Within derived from HSE06, and from the study of a defect (r2SCAN, against HSE06's band edges), the Sb_{Te} defect in Cu1 Nb1 O1 Rb1 Te3 Tl1 in #14 is found to have an energy distance of the dopant acceptor level from the valence or conduction band edge, whichever is closer of 0.81 eV.
Within derived from HSE06, and from the study of a defect (r2SCAN, against HSE06's band edges, with one trapped carrier's self-interaction removed), Li on Mg's site in Mg3B2N4 in Ccce is found to have an energy distance of the dopant acceptor level from the valence or conduction band edge, whichever is closer of 1.85 eV.
The Sn_{Sb} defect in Cs1 Sb1 Se2 in #15 was studied in derived from HSE06, and from the study of a defect (r2SCAN, against HSE06's band edges, with one trapped carrier's self-interaction removed), where its energy distance of the dopant acceptor level from the valence or conduction band edge, whichever is closer equals 1.23 eV.
Within derived from HSE06, and from the study of a defect (r2SCAN, against HSE06's band edges), the Sn_{Sb} defect in Bi1 O3 Sb1 in #33 is found to have an energy distance of the dopant acceptor level from the valence or conduction band edge, whichever is closer of 1.52 eV.
Within derived from HSE06, and from the study of a defect (r2SCAN, against HSE06's band edges), the Li_{Zn} defect in Ge1 O6 Pb1 Zn2 in #146 is found to have an energy distance of the dopant acceptor level from the valence or conduction band edge, whichever is closer of 1.01 eV.
The Na_{Ca} defect in Ba3 Br1 Ca4 Cl1 H12 in #174 was studied in derived from HSE06, and from the study of a defect (r2SCAN, against HSE06's band edges), where its energy distance of the dopant acceptor level from the valence or conduction band edge, whichever is closer equals 1.95 eV.
Within derived from HSE06, and from the study of a defect (r2SCAN, against HSE06's band edges, with one trapped carrier's self-interaction removed), the Zn_{Ga} defect in Ga2 K1 Na1 O4 in #82 is found to have an energy distance of the dopant acceptor level from the valence or conduction band edge, whichever is closer of 2.13 eV.